Computed values

Compound, Space group, Case, Method, Remark, Result
Sn₂In₂Ag₅(010) slab, #2, 10.1 Å slab, DFT-PBEsol, -, γ_surf 0.7 J/m2
lithium iodate (LiIO₃), #143, "Pb_Li defect, substituted fraction x = 1/6", WC, doubtful: it includes the strain energy of another functional's geometry, ΔE_sub 4.1 eV
Au8In, C2/m, -, HSE12s, -, calculated electronic band gap 0.0 eV
Cu₅CoTi₆(001) slab, #12, 12.6 Å slab, DFT (LDA), -, N(E) within ~0.2 eV of EF 1.400 states/eV per atom; near-EF spin polarization 0.14 %; maximum local spin moment 0.021 μB
Ga₂PtMgSr(100) slab, #44, 8.7 Å slab, DFT-HSE06, -, N(E) within ~0.2 eV of EF 0.528 states/eV per atom
Al₂Ag₂La, #139, "In_Ag defect, 10% In substitution", DFT-r2SCAN, -, N(E) within ~0.4 eV of EF 0.519 states/eV per atom
SnTiHfS₆, #8, "isolated sheet, number of layers: 1", rVV10, doubtful, ionisation energy 6.6 eV
Pt₃W(100) slab, #59, 9.1 Å slab, optB88-vdW, -, calculated electronic band gap 0.0 eV